When Bi2Cu3O8 (P21/c, monoclinic) is calculated with r2SCAN+U, the ⟨q_Bader⟩(Bi) is 2.18 e, the ⟨q_Bader⟩(Cu) is 1.26 e and the ⟨q_Bader⟩(O) is -1.02 e.